Computed values

* Sn2GaMg3 (space group C2/c): r2SCAN average Bader charge of Mg 1.47 e, average Bader charge of Ga -1.22 e, average Bader charge of Sn -1.59 e
* CoSi (space group P21/c): r2SCAN average Bader charge of Co -0.57 e, average Bader charge of Si 0.57 e
* La4GaTeSe2 (space group P2/m): r2SCAN+rVV10 average Bader charge of La 1.51 e, average Bader charge of Ga -1.75 e, average Bader charge of Te -1.40 e, average Bader charge of Se -1.45 e
* Y5CaSe6 (space group C2/m): r2SCAN average Bader charge of Ca 1.41 e, average Bader charge of Y 1.70 e, average Bader charge of Se -1.65 e
* Ga2CuLu (space group Cmcm): r2SCAN average Bader charge of Lu 1.56 e, average Bader charge of Cu -0.64 e, average Bader charge of Ga -0.46 e
* Cu5Sn2Te7 (space group C2): r2SCAN+rVV10 average Bader charge of Cu 0.20 e, average Bader charge of Sn 0.74 e, average Bader charge of Te -0.35 e
* FrTaAs2O8 (space group C2/m): r2SCAN average Bader charge of Fr 0.94 e, average Bader charge of Ta 3.14 e, average Bader charge of As 2.87 e, average Bader charge of O -1.23 e
* Rh4NiCa2As3 (space group P-4m2): r2SCAN average Bader charge of Ca 1.43 e, average Bader charge of Ni 0.03 e, average Bader charge of Rh -0.51 e, average Bader charge of As -0.28 e
* MgCPH6Cl3 (space group P1): r2SCAN+rVV10 average Bader charge of Mg 1.74 e, average Bader charge of C -0.79 e, average Bader charge of P 2.69 e, average Bader charge of H -0.18 e, average Bader charge of Cl -0.85 e
* GaZn2MgLa4 (space group R-3m): r2SCAN average Bader charge of La 1.03 e, average Bader charge of Mg -0.01 e, average Bader charge of Zn -1.28 e, average Bader charge of Ga -1.56 e
* V2GaS4 (space group Imm2): r2SCAN average Bader charge of Ga 0.68 e, average Bader charge of V 1.47 e, average Bader charge of S -0.90 e
* Bi2Au4Sr3 (space group C2/m): r2SCAN+rVV10 average Bader charge of Sr 1.45 e, average Bader charge of Au -0.80 e, average Bader charge of Bi -0.57 e